Calculated properties

Ba2ScBiO6 (R-3) / HSE (remark: doubtful) / computed smallest direct gap 3.693 eV
Ca2ScWS3O3 (P1) / HSE / volume 17.3 Å³/atom
Pd2CuAu (P4/mmm) / HSE (remark: doubtful: it relaxed to a cell whose proportions differ from the given one's by over 8%) / density of states within about 0.2 eV of the Fermi level 0.266 states/eV per atom / mean Fermi velocity 7.762 10⁵ m/s
Ag2Zn (Fmmm) / mTASK / density of states within about 0.2 eV of the Fermi level 0.238 states/eV per atom / mean Fermi velocity 13.06 10⁵ m/s
RuAl3 (Pm-3n) / SevenNet-0 (machine-learned potential) / formation energy -0.52 eV/atom
Al6P2AsSb3 (P3m1), +1.5% biaxial strain in the (11-20) plane / GGA-PBEsol / energy relative to the unstrained cell 4.574 meV/atom / mean in-plane stress, positive in tension 1.938 GPa
BeZn2STeSe (C2) / PBEsol+D3 (remark: doubtful: it includes the strain energy of another functional's geometry) / formation energy -0.61 eV/atom
corundum-type In2O3 (R-3c), +1.5% biaxial strain in the (11-20) plane / GGA-PBEsol / computed band gap 1.01 eV [expt.: unstrained In2O3 (corundum (α), R-3c): optical gap = 3.7 eV]
ScRuNiGa (F-43m), on the lattice of ScRuNiAl / GGA-PBEsol / magnetic moment 0.00 μB/atom
Ca3AuN (Pm-3m), -1.2% uniaxial strain along [001] / GGA-PBEsol / lowest optical phonon at the zone centre (negative if imaginary) 72.45 cm⁻¹
CuBS2 (I-42d) / PBEsol+D3 / volume 13.7 Å³/atom
YGe3 (Cmcm), uniaxial strain ∥ [010]: -2% / r²SCAN+D3(BJ)-ATM / computed band gap 0.00 eV